Calculated properties

Within PET-OMAD-S+D3(BJ) (machine-learned potential), Sr3MgO4 [Pm-3m] (remark: doubtful: the cell and its end members may not have kept one structure) is found to have a ΔE_mix vs. Fm-3m SrO and Fm-3m MgO of 216.0 meV atom⁻¹.

SrMg3O4 [Pm-3m, No. 221] was studied in PET-OMAD-S+D3(BJ) (machine-learned potential) (remark: doubtful: the cell and its end members may not have kept one structure), where its ΔE_mix vs. Fm-3m SrO and Fm-3m MgO equals 340.5 meV atom⁻¹.